With rVV10, we obtain for In2BAl2N5 in R3m an electron band mass of 0.16 mₑ.

With LAK, we obtain for orthorhombic Hf2ZrTiO8 in Cmmm (remark: doubtful) an electron band mass of 1.38 mₑ.

With PBE+D3(BJ), we obtain for trigonal Ga5Al3Te8 in P3m1 an electron band mass of 0.30 mₑ.

With mBJ, we obtain for tetragonal Hf2ZrTiS8 in P-42m (remark: doubtful) an electron band mass of 1.08 mₑ.

Calculations on tetragonal Pb2HfTiO6 in P4/mmm with DFT (LDA) (remark: doubtful) yield an electron band mass of 0.70 mₑ.

With PBE+D3(BJ), we obtain for rhombohedral In4TeSeS2 in R3m (+1.12% shear strain between [1-100] and [0001]) (remark: doubtful: the gap is so narrow that the bands may be inverted) an electron band mass of 0.09 mₑ.

With MS2, we obtain for Cs2AlGaS4 in C2 (+2.4% biaxial strain in the (001) plane) an electron band mass of 0.42 mₑ.

With DFT-PBEsol, we obtain for HfSnO4 in P-3m1 an electron band mass of 0.47 mₑ.